DFT results

With r2SCAN+rVV10, we obtain for Y2AuZn7 (C222) a DOS within ~0.4 eV of EF of 0.484 states/eV per atom. Calculations on W at the Pt position (WPt) in NiAs-type PtSn (P63/mmc) (substituted fraction x = 1/16) with LDA yield a DOS within ~0.4 eV of EF of 0.421 states/eV per atom. Calculations on Fe5GaP (P4/mmm) with LDA yield a DOS within ~0.4 eV of EF of 1.004 states/eV per atom, a degree of spin polarisation around EF of -47.71 % and a highest spin moment of any atom of 2.263 μB. Calculations on Bi at the Ge position (BiGe) in Fe2Pt5Ge (Pbam) (substituted fraction x = 1/4) with BEEF-vdW yield a DOS within ~0.4 eV of EF of 1.016 states/eV per atom, a total spin moment ms of the cell of 0.003 μB and a highest spin moment of any atom of 3.082 μB. With GGA-PBEsol, we obtain for the neutral C vacancy (VC) in epsilon carbide (Fe3C) (24-atom supercell) a DOS within ~0.4 eV of EF of 0.901 states/eV per atom, a degree of spin polarisation around EF of -27.75 %, a total spin moment ms of the cell of 33.53 μB and a highest spin moment of any atom of 2.092 μB. Calculations on Pb substituting for Al in Sr2PdZnAl6 (R-3) (1 in 24) with r2SCAN+SOC yield a DOS within ~0.4 eV of EF of 0.284 states/eV per atom. Calculations on Si substituting for C (site 6 of 7) in Ta4Nb2VC7 (R3m) (4.76% Si) with HISS yield a DOS within ~0.4 eV of EF of 0.271 states/eV per atom. Calculations on a neutral S interstitial (S_i) in TaW3S7Te (P3m1) (36-atom supercell) with HSE06+D3(BJ) (remark: doubtful: the cells may differ in a second way, such as a distortion that only some of them made, so their differences needn't come from the stated change) yield a DOS within ~0.4 eV of EF of 0.174 states/eV per atom. Calculations on ScRhGa5 (P4/mmm) with GGA-PBEsol yield a DOS within ~0.4 eV of EF of 0.303 states/eV per atom. With HSE, we obtain for the neutral Au vacancy (VAu) in Mg4AuCu (I422) (48-atom supercell) a DOS within ~0.4 eV of EF of 0.325 states/eV per atom. With WC, we obtain for Cu at the Li position (CuLi) in Li3SrTa4O12 (Im-3) (substituted fraction x = 1/6) a DOS within ~0.4 eV of EF of 0.139 states/eV per atom. With HSE12s, we obtain for Li at the Mg position (LiMg) in MgLa2Pd3As4 (P-4m2) (substituted fraction x = 1/4) a DOS within ~0.4 eV of EF of 0.278 states/eV per atom. With HSE12s, we obtain for a neutral P-on-Te antisite (PTe) (site 2 of 2) in La8P3NTe4 (R-3m) (32-atom supercell) a DOS within ~0.4 eV of EF of 0.321 states/eV per atom. Calculations on In at the Ni position (In_Ni) (4-fold site) in Ni2VS4 (Imma) (substituted fraction x = 1/8) with r²SCAN (remark: doubtful) yield a DOS within ~0.4 eV of EF of 0.462 states/eV per atom, a degree of spin polarisation around EF of 27.66 %, a total spin moment ms of the cell of 1.9 μB and a highest spin moment of any atom of 1.306 μB. With HSE, we obtain for F substituting for O (3-fold site) in SrCu2O3 (Cmmm) (16.7% F) (remark: doubtful: it relaxed to a cell whose proportions differ from the given one's by over 8%) a DOS within ~0.4 eV of EF of 0.205 states/eV per atom. Calculations on Li substituting for Pt (next to 3 Pt and 3 Te) in mitrofanovite Pt3Te4 (R-3m) (1 in 12) with HSE yield a DOS within ~0.4 eV of EF of 0.282 states/eV per atom. Calculations on CaGa2Sn (Pnma) with r2SCAN+D3(BJ) yield a DOS within ~0.4 eV of EF of 0.231 states/eV per atom. With optB86b-vdW, we obtain for Ge2SiC (R3m) a DOS within ~0.4 eV of EF of 0.145 states/eV per atom. Calculations on Hf at the Ta position (HfTa) in Ta2RhAl3 (P63/mmc) (substituted fraction x = 1/12) with HSE yield a DOS within ~0.4 eV of EF of 0.460 states/eV per atom. Calculations on a neutral Sc-on-Al antisite in L12 ScAl3 (Pm-3m) (32-atom cell) with r²SCAN yield a DOS within ~0.4 eV of EF of 0.353 states/eV per atom. With optB88-vdW, we obtain for tetragonal Pt3Al (P4/mbm) a DOS within ~0.4 eV of EF of 0.539 states/eV per atom. Calculations on Fe substituting for Ru (site 3 of 3) in Ru3Rh2Co5 (P3m1) (11.1% Fe) with r²SCAN yield a DOS within ~0.4 eV of EF of 1.060 states/eV per atom, a degree of spin polarisation around EF of -13.21 %, a total spin moment ms of the cell of 31.19 μB and a highest spin moment of any atom of 3.037 μB. With r²SCAN, we obtain for Al at the Pt position (AlPt) (site 4 of 7) in MnCo3Pt7Ni5 (Imm2) (doped with 7.14% aluminum) (remark: doubtful: the cell isn't fully relaxed) a DOS within ~0.4 eV of EF of 0.759 states/eV per atom, a degree of spin polarisation around EF of -52.73 %, a total spin moment ms of the cell of 32.38 μB and a highest spin moment of any atom of 3.660 μB. With r²SCAN, we obtain for W at the vanadium position (W_V) in V2MoIr (Fm-3m) (substituted fraction x = 1/16) a DOS within ~0.4 eV of EF of 1.088 states/eV per atom. Calculations on Ga at the Al position (GaAl) (site 1 of 3) in Sr2MgIn3Al4 (P-4m2) (substituted fraction x = 1/16) with TM yield a DOS within ~0.4 eV of EF of 0.285 states/eV per atom. With GGA-PBEsol, we obtain for neutral C in an interstitial position (C_i) in HfVAl2 (P4/mmm) (32-atom supercell) a DOS within ~0.4 eV of EF of 0.740 states/eV per atom. Calculations on Y3HfNi8 (R3m) with WC yield a DOS within ~0.4 eV of EF of 0.701 states/eV per atom. With GGA-PBEsol, we obtain for P at the B position (PB) in Ta2FeB2 (P4/mbm) (substituted fraction x = 1/12) a DOS within ~0.4 eV of EF of 0.444 states/eV per atom, a degree of spin polarisation around EF of 23.86 % and a highest spin moment of any atom of 1.623 μB. With r2SCAN+D3(BJ), we obtain for As at the Te position (AsTe) in 1T-silicon ditelluride (substituted fraction x = 1/36) (remark: doubtful) a DOS within ~0.4 eV of EF of 0.354 states/eV per atom. Calculations on Zr3Ti4NiSi8 (Pm) with r²SCAN yield a DOS within ~0.4 eV of EF of 0.445 states/eV per atom. Calculations on Zn at the Ag position (ZnAg) in Mo7Ag (C2/m) (substituted fraction x = 1/4) with WC yield a DOS within ~0.4 eV of EF of 0.726 states/eV per atom. Calculations on Zr at the Au position (ZrAu) in B11 TiAu (doped with 25% zirconium) with PBEsol+SOC yield a DOS within ~0.4 eV of EF of 1.111 states/eV per atom.